Simulation summary

formula  symmetry  system  functional  average distance from each atom to its closest neighbor [Å]  film thickness (nucleus to nucleus) [Å]  shortest interatomic contact [Å]
MgFeF4(010)  Cmmm, No. 65  13.7 Å thin film  DFT (PBEsol)  1.981  13.20  1.907